First-principles data

formula, symmetry, theory, remark, result
ordered Cd₀.₂Hg₀.₄Zn₀.₄Se, R3m, Stillinger-Weber (force field), without LO-TO splitting, top zone-centre optical mode 318 cm-1
NaTi₂BiO₆, R3, r2SCAN meta-GGA, -, formation energy from the elements -2.6 eV per atom